First-principles data

According to r2SCAN+U, CrTl3F6 (No. 225) has a net magnetic moment μ of 0.00 μB/atom. According to r²SCAN, Li3Mn5N8 (R-3m) has a net magnetic moment μ of 0.88 μB/atom. At the r²SCAN level, Fe2LaP4 (No. 139) shows a net magnetic moment μ of 0.00 μB/atom. According to GGA-PBE, VOF (P-6m2) has a net magnetic moment μ of 0.00 μB/atom.